First-principles data

The (010) facet of magnesium zinc oxide (MgZn3O4) in Amm2, orthorhombic (11.7 Å slab) was studied in DFT (PBEsol), where its ⟨d_NN⟩ equals 1.909 angstrom, its vertical distance between the film's topmost and bottommost nuclei equals 10.75 angstrom and its shortest interatomic distance equals 1.849 angstrom.

Within MACE-MPA-0+D3(BJ) (machine-learned potential), Cd4TeS3 in P-43m, cubic is found to have an excess enthalpy over a mechanical mixture of F-43m CdS and F-43m CdTe of 29.10 meV per atom.